First-principles data

r2SCAN meta-GGA gives an O atom (bonded to 1 In, 1 Ga and 2 Zn at 1.89 to 2.24 Å) in amorphous In-Ga-Zn oxide (In:Ga:Zn = 4:1:1) (defect-free, quenched sample 4) (remark: such values missed their lab check; a learned potential made the glass; the sign means little, as η is near 1) a nuclear quadrupole coupling constant C_Q of ¹⁷O of -2.02 MHz and a quadrupolar asymmetry parameter η_Q of 0.98. PBEsol ΔSCF on r2SCAN+rVV10 geometries predicts that an O atom (in a molecule with no bond to the surface; bonded to C; accepting 2 H bonds from O) of intact adsorbed acetic acid on OH-terminated α-cristobalite SiO2(101) bearing 4.9 single Si–OH groups per square nanometer (adsorption density 0.61 nm⁻²) (remark: not checked against measurements) has an O 1s binding energy shift relative to O bonded to C in gas-phase AcOH of 0.09 eV. r2SCAN+rVV10 predicts that the reaction BH3(g) → BH2* + H* (dissociative adsorption) at the two atoms of one dimer (bare Si and bare Si) on clean Si(001)-2x1, one Ga in the nearest non-bonded like site of the top layer (2.36 nm² surface cell) (remark: this method missed its lab check on barriers) has an activation barrier relative to the adsorbed state of 0.08 eV, a relative energy of the transition state (zero = separated reactants) of -2.11 eV and an activation energy for the back reaction of 0.04 eV. rev-vdW-DF2//r2SCAN+rVV10 gives the reaction N-H* + SiH(NMe2)3 → N-SiH(NMe2)2* + HNMe2 (first ligand exchange) on AlN(10-10), outermost Al atoms each bonded to one NH2, outermost N atoms each bonded to one H (0.93 nm² surface cell) (remark: not checked against measurements) an adsorption energy prior to reaction, negative for binding of -0.59 eV and an E(separated products, best site found) − E(separated reactants) of -0.37 eV. HSE06 hybrid DFT gives a phosphorus dopant on an oxygen site in baddeleyite-type hafnia (charge +2, spin 1/2, on the O site with 3 Hf at a mean 2.08 Å, about C1 symmetry, nucleus: O with 3 Hf at 2.07 to 2.17 Å and 1 P at 2.36 Å, 2.36 Å from the atom with the most spin) (remark: this charge is never the stable one) a spin-up minus spin-down p occupation in the atom's PAW sphere of 0.041 electrons. r2SCAN meta-GGA predicts that the 24 Ga atoms in amorphous InGaZnO4 of low density (5.24 g/cm³) (defect-free, quenched sample 8) (remark: not checked against measurements; a learned potential made the glass) has a mean initial-state ΔE_B(Ga 1s) for the 23 sites with Ga–O coordination number 4 (zero at the mean of all Ga sites) of 0.01 eV. HSE06 on r2SCAN geometries gives a Zn atom (bonded to 4 O; 3.19 Å from the defect) at interstitial H (charge -1; as a hydroxyl; nearest metals Zn at 2.5 Å, In at 2.7 Å, In at 2.7 Å, In at 2.9 Å and Ga at 3.1 Å) in non-crystalline In–Ga–Zn oxide with [In]:[Ga]:[Zn] = 4:2:3 (remark: such values missed their lab check; a learned potential made the glass; it may ionize in a larger cell; metals trap two of the electrons, and in HSE06 such forms are almost never as stable as charge +1) a ⁶⁷Zn quadrupole coupling constant (C_Q) of -18.6 MHz. optB88-vdW//rev-vdW-DF2 gives dissociation of adsorbed CH2NH2 into CHNH2* and H* on Si-terminated NiSi2(111) (remark: the same calculation in rev-vdW-DF2 missed its lab check) an E_a from the adsorbed reactant of 1.30 eV.